Computed values

intermetallic RhNi4 (I4/mmm) by GGA-PBEsol -> lowest zone-centre optic mode frequency (negative when imaginary) 121.0 cm^-1
intermetallic WMnFeZn (F-43m) by GGA-PBEsol -> net spin moment 0.21 μ_B/atom